orthorhombic Nb₄GaC₂ (Cmcm), (130) surface; DFT (r2SCAN); work function 4.27 eV
rhombohedral Ti₂VMo₂ (R3̄m), (112̄0) surface; DFT (r2SCAN); work function 4.44 eV
orthorhombic Zr₃BN (Cmcm); DFT (r2SCAN); volume 15.0 Å³ per atom
monoclinic Pd₁₅SnB₈ (Cm); DFT (r2SCAN); formation energy -0.19 eV per atom
orthorhombic Y₃CoO₆ (Cmc2₁); r2SCANh; formation energy -3.25 eV per atom
La8Ag7AuO16 (P-1), (2-11) surface; DFT (r2SCAN); surface energy 0.57 J/m²
Y7V8SbO32 (I-4), (103) surface; DFT (r2SCAN); surface energy 0.97 J/m²
monoclinic Cs₂Sb₃Te₆ (C2/m); r2SCAN+rVV10; shear modulus 11 GPa; Young's modulus 29 GPa
tetragonal ZrPd₆Au (P4/mmm); DFT (r2SCAN); mean surface energy of the equilibrium shape 1.586 J/m²; flatness of the equilibrium shape 1.17; elongation of the equilibrium shape 1; sphericity of the equilibrium shape 0.94; formation energy of a 5 nm particle -0.291 eV per atom
cubic FeRu₁₆Si₁₅ (Fm3̄m); DFT (r2SCAN); volume 12.4 Å³ per atom
nisbite (nickel diantimonide), (101) surface; the study of adsorption in HSE06+D4 (starting from r2SCAN's structures); adsorption energy of H by HSE06+D4 0.30 eV; adsorption energy of Cl by HSE06+D4 -0.35 eV; adsorption energy of H less that of Cl by HSE06+D4 0.65 eV
orthorhombic Nb₃C₂ (Immm); DFT (r2SCAN); formation energy -0.63 eV per atom
LaPt2Si2 (P4/nmm), (112) surface; r2SCAN+rVV10; work function 3.88 eV
Ba3La4O9 (R3), interstitial Li; the study of a defect (r2SCAN, against HSE06's band edges); defect's formation energy in mid-gap, under the growth that favours it -0.94 eV; interstitial's formation energy in mid-gap, from its element -1.18 eV
orthorhombic sodium tantalate (Pnma); DFT (r2SCAN); shear modulus 103 GPa; Young's modulus 247 GPa
monoclinic KTlS (P2₁/m), (101̄) surface; r2SCAN+rVV10; ionization energy 3.28 eV
monoclinic Bi₁₆CdNi₇O₄₈ (C2/m); r2SCAN+U; density 8.37 g/cm³; energy above competing phases 19 meV/atom; states at Fermi level 0.03 per eV per atom
rhombohedral LaAlH₆ (R3̄m), (112̄0) surface; DFT (r2SCAN); ionization energy 5.71 eV
Y2ZrN (Immm); DFT (r2SCAN); bulk modulus 81 GPa
tetragonal La₄Al₂O (I4/mmm); DFT (r2SCAN); share of the equilibrium shape on {001} 26.8 %
orthorhombic Nd₃Ni₂Sn₇ (Cmmm), (151) surface; DFT (r2SCAN); adsorption energy of O by r2SCAN -1.01 eV
tetragonal Zr₄ZnGa (I422); DFT (r2SCAN); density 6.87 g/cm³; energy above competing phases 17 meV/atom; cohesive energy 4.87 eV/atom; states at Fermi level 0.67 per eV per atom
Be2SnGeAs4 (I-4), Bi on Sn's site; the study of a defect (r2SCAN, against HSE06's band edges); defect's formation energy in mid-gap, under the growth that favours it 1.20 eV; defect's formation energy in mid-gap on its cheapest site, under the growth that favours it 1.20 eV
rhombohedral cesium hexafluoroarsenate (R3̄); r2SCAN+rVV10; density 4.15 g/cm³; energy above competing phases -294 meV/atom; cohesive energy 3.85 eV/atom
triclinic Dy₂Te₄SO₁₄ (P1̄); HSE06+D3 (remark: 4f levels left out); calculated band gap 4.90 eV
tetragonal platinum(II) oxide (P4₂/mmc); DFT (r2SCAN); formation energy -0.40 eV per atom; vs experiment: formation enthalpy = -71.2 kJ/mol (298 K)
tetragonal La₂SbO (P4/nmm); RPA on RPBE's orbitals, for r2SCAN's lowest face; surface energy by the RPA 0.75 J/m²
orthorhombic Zn₂BeO₃ (Cmc2₁); r2SCAN+rVV10; volume 9.8 Å³ per atom
Ca2CoOsSi2 (P-4m2); DFT (r2SCAN); bulk modulus 73 GPa
orthorhombic CdSiAsP (I2₁2₁2₁); hybrid DFT (HSE06); calculated least direct gap 1.83 eV; calculated band gap with spin-orbit coupling 1.80 eV
rhombohedral GaAlAsP (R3m); DFT (r2SCAN); energy of the cheapest swap of two unlike atoms -0.06 eV
rhombohedral PrSc₂₄In₇S₄₈ (R3); r2SCANh; formation energy -1.89 eV per atom